First-principles data

| Compound | System | Functional | Remark | E$_{seg}$ vs. substitutional solute in bulk Cu (E$_{seg}$ < 0: segregation favored) [eV] |
|---|---|---|---|---|
| Co at the fcc Cu Σ27(115)[1-10] symmetric tilt grain boundary | substituted for the most compressed Cu atom, one solute atom per 1.00 nm² of grain boundary | r²SCAN | this method missed its lab check | 0.13 |